Computed values

compound & space group & functional & result \\
\hline
KInAl2Cl8 & No. 148 & r²SCAN+rVV10 & field gradient Vzz (K) -1.41 ×10²¹ V/m²; field gradient's asymmetry (K) 0.00; quadrupole coupling size (K) 2.06 MHz; highest NQR line (K) 1.03 MHz; field gradient Vzz (In) 0.67 ×10²¹ V/m²; field gradient's asymmetry (In) 0.00 \\
CoPt4Cu5 & No. 2 & DFT (r2SCAN) & field gradient Vzz (Co) -2.51 ×10²¹ V/m²; field gradient's asymmetry (Co) 0.45; quadrupole coupling size (Co) 25.4 MHz; highest NQR line (Co) 5.34 MHz \\
LaInSnBi & Pmmm & r²SCAN+rVV10 & field gradient Vzz (La) -1.94 ×10²¹ V/m²; field gradient's asymmetry (La) 0.98; quadrupole coupling size (La) 9.65 MHz; highest NQR line (La) 1.85 MHz; field gradient Vzz (In) 8.87 ×10²¹ V/m²; field gradient's asymmetry (In) 0.81 \\
Sc5As2S & No. 62 & DFT (r2SCAN) & field gradient Vzz (As) -4.28 ×10²¹ V/m²; field gradient's asymmetry (As) 0.64; quadrupole coupling size (As) 32.2 MHz; highest NQR line (As) 17.2 MHz; field gradient Vzz (S) 2.51 ×10²¹ V/m²; field gradient's asymmetry (S) 0.50 \\
NbPd2Pt9 & P4/mmm & DFT (r2SCAN) & field gradient Vzz (Nb) -1.95 ×10²¹ V/m²; field gradient's asymmetry (Nb) 0.00; quadrupole coupling size (Nb) 15.1 MHz; highest NQR line (Nb) 2.51 MHz; field gradient Vzz (Pd) -1.66 ×10²¹ V/m²; field gradient's asymmetry (Pd) 0.00 \\
Cs3LaBi2O6 & No. 164 & r²SCAN+rVV10 & field gradient Vzz (La) -2.04 ×10²¹ V/m²; field gradient's asymmetry (La) 0.00; quadrupole coupling size (La) 10.2 MHz; highest NQR line (La) 2.18 MHz; field gradient Vzz (Bi) -49.7 ×10²¹ V/m²; field gradient's asymmetry (Bi) 0.00 \\
CoTa2Se5 & No. 63 & r²SCAN+rVV10 & field gradient Vzz (Co) -5.48 ×10²¹ V/m²; field gradient's asymmetry (Co) 0.52; quadrupole coupling size (Co) 55.6 MHz; highest NQR line (Co) 11.6 MHz; field gradient Vzz (Ta) -7.75 ×10²¹ V/m²; field gradient's asymmetry (Ta) 0.58 \\
C6H6ClN5 & No. 4 & r²SCAN+rVV10 & field gradient Vzz (Cl) -3.70 ×10²¹ V/m²; field gradient's asymmetry (Cl) 0.50; quadrupole coupling size (Cl) 7.31 MHz; highest NQR line (Cl) 3.80 MHz \\
Co2HfIn & No. 123 & DFT (r2SCAN) & field gradient Vzz (Co) -2.70 ×10²¹ V/m²; field gradient's asymmetry (Co) 0.00; quadrupole coupling size (Co) 27.4 MHz; highest NQR line (Co) 5.87 MHz; field gradient Vzz (Hf) 9.25 ×10²¹ V/m²; field gradient's asymmetry (Hf) 0.00 \\
Nb2CP & No. 194 & DFT (r2SCAN) & field gradient Vzz (Nb) 0.41 ×10²¹ V/m²; field gradient's asymmetry (Nb) 0.00; quadrupole coupling size (Nb) 3.16 MHz; highest NQR line (Nb) 0.526 MHz; field gradient Vzz (C) 0.36 ×10²¹ V/m²; field gradient's asymmetry (C) 0.00 \\
Ti3Mn2Si3 & No. 63 & DFT (r2SCAN) & field gradient Vzz (Mn) 0.43 ×10²¹ V/m²; field gradient's asymmetry (Mn) 0.60; quadrupole coupling size (Mn) 3.46 MHz; highest NQR line (Mn) 0.977 MHz \\
Na2Mn2TaSe6 & No. 12 & DFT (r2SCAN) & field gradient Vzz (Na) -0.33 ×10²¹ V/m²; field gradient's asymmetry (Na) 0.38; quadrupole coupling size (Na) 0.840 MHz; highest NQR line (Na) 0.430 MHz; field gradient Vzz (Mn) 1.32 ×10²¹ V/m²; field gradient's asymmetry (Mn) 0.45 \\
Ca5Si2O8(CO3) & P21/c & DFT (r2SCAN) & field gradient Vzz (C) 3.00 ×10²¹ V/m²; field gradient's asymmetry (C) 0.20 \\
AgSn2TeS3 & No. 166 & r²SCAN+rVV10 & field gradient Vzz (Ag) 13.1 ×10²¹ V/m²; field gradient's asymmetry (Ag) 0.00; field gradient Vzz (Te) -6.71 ×10²¹ V/m²; field gradient's asymmetry (Te) 0.00; field gradient Vzz (S) -6.18 ×10²¹ V/m²; field gradient's asymmetry (S) 0.78 \\
YNiAl4 & No. 63 & DFT (r2SCAN) & field gradient Vzz (Y) 5.24 ×10²¹ V/m²; field gradient's asymmetry (Y) 0.05; field gradient Vzz (Ni) -1.89 ×10²¹ V/m²; field gradient's asymmetry (Ni) 0.96; quadrupole coupling size (Ni) 7.40 MHz; highest NQR line (Ni) 4.23 MHz \\
CeMgPa2O8 & I-4m2 & DFT (r2SCAN) & field gradient Vzz (Ce) 0.70 ×10²¹ V/m²; field gradient's asymmetry (Ce) 0.00; field gradient Vzz (Mg) 0.044 ×10²¹ V/m²; field gradient's asymmetry (Mg) 0.00; quadrupole coupling size (Mg) 0.212 MHz; highest NQR line (Mg) 0.064 MHz \\